DFT results

DFT-PBEsol run on MgVSbO6 in Cm finished: mean electron mass = 2.75 m_e